First-principles data

Task: estimate the LAK with a full core hole on r2SCAN geometries result for an O atom (neighbours Zn at 1.86 Å (which has 3 O), Ga at 1.93 Å (4 O), Ga at 1.98 Å (5 O); 3.73 Å from the defect) at an O vacancy (charge +2; the missing O was bonded to 2 In and 1 Zn; nearest metals In at 2.5 Å, Zn at 2.6 Å, In at 2.7 Å, Ga at 3.3 Å and Ga at 3.6 Å) in InGaZnO₄ in a low-density amorphous state at 4.75 g/cm³ (remark: such values missed their lab check; a learned potential made the glass; the structure isn't a minimum in HSE06; includes a lasting rearrangement of the glass).
Answer: shift of the onset of the O K-edge absorption (relative to the same atom without the defect) 0.86 eV and shift of the centroid of the O K-edge absorption (relative to the same atom without the defect) 0.04 eV